Task: estimate the DFT-PBEsol result for a Cu-for-Au substitution (site 2 of 2) in orthorhombic AgAu2Sr5 [Fmmm, orthorhombic] (1 out of 8).
Answer: density of states within about 0.4 eV of the Fermi level 0.646 states/eV per atom

Task: estimate the DFT-PBEsol result for Ta2MoCrN4 [P-6m2].
Answer: density of states within about 0.4 eV of the Fermi level 0.443 states/eV per atom

Task: estimate the DFT-r2SCAN result for AgAl6 [I4/mmm].
Answer: density of states within about 0.4 eV of the Fermi level 0.302 states/eV per atom

Q: What does vdW-DF3-opt2 give for Al substituting for Mg in Mg2NiCu3 [R-3m] (1 in 8)?
A: The density of states within about 0.4 eV of the Fermi level is 0.386 states/eV per atom.

Task: estimate the DFT-r2SCAN result for a Cu-for-Ir substitution (next to 4 Ir and 4 Ni) in orthorhombic Ir5La2Ni5 [Pmmm, orthorhombic] (1 out of 10).
Answer: density of states within about 0.4 eV of the Fermi level 0.897 states/eV per atom

Q: What does DFT-r2SCAN give for Hf3ZrO [Pm-3m]?
A: The density of states within about 0.4 eV of the Fermi level is 0.674 states/eV per atom.

Q: What does DFT-PBEsol give for a neutral Zr vacancy in Zr6NO [R-3] (32-atom cell)?
A: The density of states within about 0.4 eV of the Fermi level is 0.789 states/eV per atom.

Task: estimate the AM05 result for monoclinic ordered LaTe0.5Se0.25S0.25 [P2/m, monoclinic].
Answer: density of states within about 0.4 eV of the Fermi level 0.525 states/eV per atom